Simulation summary

Crystal  Symmetry  Case  Theory  Remark  Surface energy per unit area [J/m²]
BePdF$_6$(11$\bar{2}$0) surface  R$\bar{3}$, No. 148  9.6-Å-thick slab  DFT-LDA  doubtful: it includes the strain energy of another functional's geometry  1.14